We ran DFT-PBEsol on Sc5In2N7 [I4/mmm] (-2.25% biaxial (001) strain at constant perpendicular cell length) and found that its total energy per atom referenced to zero strain is 20.32 meV atom⁻¹ and its mean in-plane stress σ_∥ (positive = tensile) is -12.90 GPa. We ran DFT-PBE on HfTaSi [Amm2] (uniaxial [010] strain of -1.5%) and found that its longest Ta bond length in the first coordination shell is 2.984 Å and its mean lateral strain ε_lat is 0.562 %.